- cubic GaP, Pt incorporated on the Ga sublattice (PtGa), charge +1, spin 1, about Cs symmetry, nucleus: P with 4 Ga at 2.35 to 2.36 Å, 5.96 Å from the atom with the most spin, mean of 2 alike: HSE06 (remark: the ground state is unsure; the isotropic part lacks core polarization) ³¹P Fermi contact hyperfine constant 16.8 MHz, ³¹P dipolar HFC A_dip (A∥ = A_iso + 2A_dip) 7.37 MHz